formula  space group  system  method  remark  result
extra Rh atom in OSG (SiCOH) with a CH3:Si ratio of 1:3  -  charge state q = +1, arithmetic mean over cells  r2SCAN meta-GGA  the glass is a bond-switching model  QTAIM charge of Rh at the start of migration 0.72 e; net spin moment at the start of migration 2 Bohr magnetons; Rh nearest-neighbor distance before migration 2.21 angstrom; distortion energy of the amorphous matrix in the initial state of migration 0.49 eV
hexagonal Re  #194  substitutional Rh atom (Rh_Re)  r2SCAN meta-GGA  -  Bader charge on Rh -0.49 e; local magnetic moment on Rh 0 Bohr magnetons; defect relaxation volume -1.4 Å³; minimum Rh-Re distance 2.72 angstrom
an extra Rh atom in amorphous silicon oxycarbide with 9% C and no H  -  charge 0, mean over cells' lowest sites  r2SCAN meta-GGA  the glass is a bond-switching model  Bader charge of Rh -0.31 e; total magnetization 1 Bohr magnetons
interstitial Rh in amorphous TiSi2O6  -  q = +2, ensemble mean over amorphous models, lowest-energy site in each  r2SCAN meta-GGA  a learned potential made the glass  Bader charge of Rh 1.12 e; total magnetization 1 Bohr magnetons